* Rh deposition on Rh(111) by thermal ALD with sequential exposures to the amidinate Rh(Me-amd)(CO)2 and to H2O, doses: 10 Pa for 2 s then 100 Pa for 10 s, with 5 s purges, Me-amd: N,N'-dimethylacetamidinate: a mean-field microkinetic model on optB88-vdW//rev-vdW-DF2 (worse than guessing on published processes) (remark: this model missed its lab check; the model has no sink for the precursor's carbon, so any that stays limits growth; unlimited, CVD-like growth from an endless supply of gas, with solid C favoured) net growth per cycle (GPC) of Rh at 300 °C 5.1 atoms/nm², net growth per cycle (GPC) of Rh at 400 °C 36 atoms/nm²